Calculated properties

Crystal	Case	Method	Remark	Diagonal component of the surface stress tensor along the 5.62 Å cell edge (tension positive) [N/m]	Surface stress σ<sub>s</sub> perpendicular to the 5.62 Å cell vector (negative if compressive) [N/m]	Magnitude of the shear component of the surface stress along the 5.62 Å axis [N/m]
unsupported (101) nanosheet comprising 7 cationic layers of orthorhombic Pbcn-ZrO<sub>2</sub>	indexed on a 5.0 × 5.6 × 5.2 Å cell, bare	r2SCAN+rVV10	not checked against measurements; the Pbcn crystal isn't quite a minimum	3.33	4.44	0.90